With MACE-MPA-0 (machine-learned potential), we obtain for neutral antisite silicon on the zinc sublattice in BaZn2GeSi (I4mm) (25-atom cell, from the pure elements) an E_f of 0.73 eV.
With BEEF-vdW, we obtain for neutral antisite cobalt on the nickel sublattice in Co2NiAl3 intermetallic (P3m1) (54-atom cell) an average DOS within approximately ±0.4 eV of the Fermi level of 0.703 states/eV per atom, a spin polarization ratio near the Fermi energy of -40.77 %, a total spin magnetic moment of the cell of 22.92 μ_B and a largest single-site spin moment (m_max) of 1.477 μ_B.